Calculated properties

Q: What does PBEsol+D3 give for Cd4SeTe3 (#6)?
A: The computed Eg (direct) is 0.612 eV.